Calculated properties

| Formula | Symmetry | System | Functional | Remark | E_surf [J/m²] |
|---|---|---|---|---|---|
| copper indium antimonide (CuIn2Sb2) | P21/c | (001) facet, 5.6 Å slab | HSE06 hybrid DFT | doubtful: it includes the strain energy of another functional's geometry | 0.32 |
| intermetallic MgScCu2 | P63/mmc | (10-10) facet, 11.4 Å slab | MS-B86bl | doubtful: it includes the strain energy of another functional's geometry | 1.63 |
| NiAs-type AlP | P63/mmc | (10-10) surface, 12.4 Å film | DFT-LDA | doubtful: it includes the strain energy of another functional's geometry | 1.35 |
| perovskite GdTiO3 | - | (001) facet, 8.0 Å slab | r2SCAN+SOC | doubtful: it includes the strain energy of another functional's geometry | 1.23 |